Simulation summary

| Formula | Case | Method | Remark | Transition level above valence band of 4H-SiC (0/-2) [eV] |
|---|---|---|---|---|
| near-interfacial O_i defect in the SiO$_{2}$-on-4H-SiC(11-20) structure | a-SiO$_{2}$, 3.5 Å from interface 1, bonding 1 O + 1 Si (charge +1) / 2 Si (charge -2) | r²SCAN | one site in one model; not converged with the cell's size; its depth differs with its charge; the same calculation in HSE06 missed its lab check | 0.53 |